First-principles data

ordered TaGa$_{1.5}$Al$_{0.5}$ (C2/m) was studied in DFT-r2SCAN, where its reflectance (450 nm) equals 53 %, its reflectance (550 nm) equals 54 %, its reflectance (633 nm) equals 54 % and its reflectance (650 nm) equals 54 %.

Within DFT-r2SCAN, Cu3Au-type NbIr$_3$ is found to have a reflectance (450 nm) of 64 %, a reflectance (550 nm) of 61 %, a reflectance (633 nm) of 61 % and a reflectance (650 nm) of 61 %.